First-principles data

Formula  Space group  Functional  Remark  ΔE vs. BCC [meV/atom]
Na  C2/m  MS2  doubtful: it includes the strain energy of another functional's geometry  -2.66